Simulation summary

PET-MAD-S 1.6 (machine-learned potential) gives CaRh3SiGe (P-6m2) a volume per atom of 16.6 A^3/atom.

PBEsol+DMFT predicts that VCo3Al2 (P4/mmm, no. 123) has a largest local d moment surviving at long times in the paramagnet of 0.450 Bohr magnetons, a largest equal-time local magnetic moment of any d shell of 1.887 Bohr magnetons and a QP mass enhancement of 1.644.

PET-MAD-S 1.6 (machine-learned potential) gives MgYCuZn (F-43m, no. 216) a speed of sound (longitudinal, polycrystalline) of 4.348 km/s, an isotropic aggregate V_S of 2.299 km/s and a θ_D from the mean sound velocity of 287.1 K.

r2SCAN meta-GGA predicts that LuTiGe4 (Amm2, no. 38) has a softest optical mode frequency at q = 0 (negative if unstable) of 90.31 cm-1.

HISS gives CaEu3Sn8 (P-3m1, no. 164) (remark: doubtful: it relaxed to a cell whose proportions differ from the given one's by over 8%) a magnetization M of 1.75 μB per atom.

CAM-B3LYP+SOC gives Sn5S2Se3 (I4/mmm, no. 139) (on the lattice of Pb5S2Se3) a computed band gap of 2.45 eV.

MACE-MPA-0 (machine-learned potential) gives InGeO3 (P-31m) a heat of formation of -1.61 eV per atom.

HSE06 hybrid DFT predicts that TiZr3Mo2C3 (P3m1) (remark: doubtful: it includes the strain energy of another functional's geometry) has a heat of formation of -0.48 eV per atom.